First-principles data

1. Ru(0001) at a terrace loading of 4.0 F/nm², etch step *RuO + *F → RuOF(g) (the Ru is an adatom, and takes F from the terrace), surface unit cell of 1.01 nm²: r2SCAN+rVV10 (remark: not checked against measurements; the open-shell product is less sure) reaction energy (to the separated products) 4.63 eV